Simulation summary

We ran r2SCAN+rVV10 on Bi4HgSeS6 in C2/m, no. 12 and found that its computed Eg^dir (with SOC) is 0.56 eV.
We ran r2SCAN+rVV10 on InSiTe3 in C2/m, no. 12 and found that its electron effective mass is 0.51 m_e.
When AgZrF6 in P-1, no. 2 is calculated with r2SCAN, the mean Ag Bader volume is 15.3 Å3, the mean Zr Bader volume is 9.9 Å3 and the mean F Bader volume is 16.2 Å3.
When Li16Nb2ON8 in R-3 is calculated with r2SCAN, the density of states effective mass for electrons is 2.7 m_e, the effective density of states in the conduction band at room temperature is 1.1e+20 cm^-3, the energy of the next conduction band above the lowest one is 0.19 eV, the hole effective mass mh* is 4.4 m_e, the hole DOS mass mdh is 12 m_e and the effective density of states in the valence band at room temperature is 1.1e+21 cm^-3.